compound & system & functional & remark & mean length of the stretching bonds [Å] \\
\hline
α-cristobalite SiO2(101) with 4.9 single silanols per nm² & band of the C-C stretch of CH3 bonded to C (mixed with the C-C stretch of CH bonded to two C and Ru; the higher in wavenumber of 2 such; one mode per cell) at the reacting site after the step O-H* + Ru(EtCp)(dmpd) → O-Ru(dmpd)* + EtCpH (dmpd = 2,4-dimethylpentadienyl), 1.6 nm² cell & GGA-PBEsol & the product may have lower forms & 1.500 \\